Simulation summary

According to r²SCAN+rVV10, amorphous (Na2O)0.25(SiO2)0.75 (remark: a learned potential made the glass) has a Cahill-Pohl lower limit to the thermal conductivity at 300 K of 0.96 W/mK, a high-T Cahill-Watson-Pohl minimum thermal conductivity of 1.1 W/mK, a longitudinal sound speed cL of 5.14 km/s and a transverse acoustic velocity of 3.04 km/s.

According to r²SCAN+rVV10, amorphous Zr50Bi25Ti25 oxide (remark: a learned potential made the glass) has a Cahill-Pohl lower limit to the thermal conductivity at 300 K of 0.91 W/mK, a high-T Cahill-Watson-Pohl minimum thermal conductivity of 1.0 W/mK, a longitudinal sound speed cL of 4.93 km/s and a transverse acoustic velocity of 2.61 km/s.

According to r²SCAN+rVV10, amorphous Zr0.79Si0.21O2 (remark: a learned potential made the glass) has a Cahill-Pohl lower limit to the thermal conductivity at 300 K of 1.1 W/mK, a high-T Cahill-Watson-Pohl minimum thermal conductivity of 1.2 W/mK, a longitudinal sound speed cL of 5.78 km/s and a transverse acoustic velocity of 3.07 km/s.

At the r²SCAN+rVV10 level, amorphous Se76Ag24 (remark: a learned potential made the glass; its conductivities tend to be high) shows a Cahill-Pohl lower limit to the thermal conductivity at 300 K of 0.33 W/mK, a high-T Cahill-Watson-Pohl minimum thermal conductivity of 0.34 W/mK, a longitudinal sound speed cL of 2.64 km/s and a transverse acoustic velocity of 1.29 km/s.

At the r²SCAN+rVV10 level, amorphous Al2O3-Y2O3-ZrO2-La2O3 (23 mol% ZrO2, 13.3 mol% Y2O3 and 8.8 mol% La2O3, balance Al2O3) (remark: a learned potential made the glass) shows a Cahill-Pohl lower limit to the thermal conductivity at 300 K of 1.1 W/mK, a high-T Cahill-Watson-Pohl minimum thermal conductivity of 1.3 W/mK, a longitudinal sound speed cL of 6.12 km/s and a transverse acoustic velocity of 3.25 km/s.

According to r²SCAN+rVV10, amorphous In0.59Sn0.31Zn0.1O1.605 (remark: a learned potential made the glass) has a Cahill-Pohl lower limit to the thermal conductivity at 300 K of 0.89 W/mK, a high-T Cahill-Watson-Pohl minimum thermal conductivity of 0.99 W/mK, a longitudinal sound speed cL of 4.99 km/s and a transverse acoustic velocity of 2.47 km/s.

According to r²SCAN+rVV10, amorphous Ge40Ga26Se34 (remark: a learned potential made the glass; its conductivities tend to be high) has a Cahill-Pohl lower limit to the thermal conductivity at 300 K of 0.51 W/mK, a high-T Cahill-Watson-Pohl minimum thermal conductivity of 0.53 W/mK, a longitudinal sound speed cL of 3.76 km/s and a transverse acoustic velocity of 2.16 km/s.

According to r²SCAN+rVV10, amorphous C0.86H0.14 (2.165 g/cc) (remark: a learned potential made the glass) has a Cahill-Pohl lower limit to the thermal conductivity at 300 K of 1.8 W/mK, a high-T Cahill-Watson-Pohl minimum thermal conductivity of 3.4 W/mK, a longitudinal sound speed cL of 11.4 km/s and a transverse acoustic velocity of 6.56 km/s.